With transition-state theory on r2SCAN+rVV10, we obtain for the reaction N-AlEt2* + N2H4 → N-AlEt(NHNH2)* + C2H6 (co-reactant's ligand exchange; following N-H* + AlEt3 → N-AlEt2* + C2H6; the grafted Al is bonded to one N and two NH2 of the surface) on β-Si3N4(0001) slab with 6.0 NH2 and 6.0 NH surface sites per nm² (1.50 nm² cell) (remark: this method missed its lab check on barriers; a higher saddle may lie on the way) a decadic logarithm of the unimolecular rate constant (s⁻¹) for reaction of the adsorbed complex at 100 °C of -6.5, a decadic logarithm of the unimolecular rate constant (s⁻¹) for reaction of the adsorbed complex at 200 °C of -2.4, a decadic logarithm of the unimolecular rate constant (s⁻¹) for reaction of the adsorbed complex at 300 °C of 0.2 and a decadic logarithm of the unimolecular rate constant (s⁻¹) for reaction of the adsorbed complex at 400 °C of 2.1.
With transition-state theory on rev-vdW-DF2//r2SCAN+rVV10, we obtain for the etch step (*Ge)(*GeH)GeF2 → the surface without it + GeF2(g) (GeF2 leaving; once the site has reacted with 1 HF) on Ge(110) with a monolayer of H (one on each outermost Ge atom) (1.36 nm² cell) (remark: r2SCAN+rVV10 missed its lab check on barriers) a decadic logarithm of the rate coefficient in s⁻¹ for passage over the barrier at 25 °C of -6.0, a decadic logarithm of the rate coefficient in s⁻¹ for passage over the barrier at 250 °C of 2.6 and a decadic logarithm of the rate coefficient in s⁻¹ for passage over the barrier at 600 °C of 7.2.
With transition-state theory on HSE06-D3(BJ)//r2SCAN+rVV10, we obtain for the reaction O-H* + O-Cu(hfac)* → (O)2Cu* + Hhfac (later ligand exchange; following O-H* + Cu(hfac)2 → O-Cu(hfac)* + Hhfac; the grafted Cu is bonded to one O and one OH of the surface) on amorphous SiO2 with 4.1 OH/nm² (1.45 nm² cell) (remark: r2SCAN+rVV10 missed its lab check on barriers; a higher saddle may lie on the way; a lower path may exist; may be largely strain; one patch of a glass that a learned potential made; the products lie above the transition state) a common logarithm of the reaction rate constant over the barrier (s⁻¹) at T = 100 °C of -5.8, a common logarithm of the reaction rate constant over the barrier (s⁻¹) at T = 200 °C of -1.9, a common logarithm of the reaction rate constant over the barrier (s⁻¹) at T = 300 °C of 0.7 and a common logarithm of the reaction rate constant over the barrier (s⁻¹) at T = 400 °C of 2.4.